Simulation summary

compound, case, theory, remark, "segregation energy at the most stable site, relative to an interstitial site in bulk CuAl₂ (negative = favourable) [eV]"
interstitial C at the metastable form of the coincidence interface of Al-terminated θ-CuAl2(001) with N-terminated WC-type TaN(0001), "one solute atom per 1.08 nm², matched at 3:15 surface cells, rotated by 15°, TaN strained by 0.1% and -3.7%", RPBE, "not checked against measurements; an idealized interface, with no sites tried inside the TaN; the clean interface may be only metastable; a lower structure may exist", -0.38
interstitial O at the coincidence interface of Al-terminated θ-CuAl2(001) with two sheets of graphene, "one solute atom per 1.08 nm², matched at 3:20 surface cells, rotated by 15°, graphene strained by 3.5% and -0.4%", rev-vdW-DF2, "not checked against measurements; an idealized interface, with no sites tried inside the graphene", -0.41
θ-CuAl₂ (101)[010] symmetric tilt grain boundary containing interstitial C, Γ = 1/0.92 atoms/nm², GGA-PBEsol, not checked against measurements; a lower structure of the clean boundary exists, -0.63